crystal & symmetry & functional & result \\
\hline
Co2Ge2Hf & I4/mmm & DFT-HSE06 & lowest zone-centre optic mode frequency (negative when imaginary) 108.2 cm^-1 \\
S4Sn3Te4Ti & P2/m & rVV10 & average nearest-neighbor distance around S (CN = 3) 2.620 Å; average nearest-neighbor distance around Te (CN = 3) 2.975 Å \\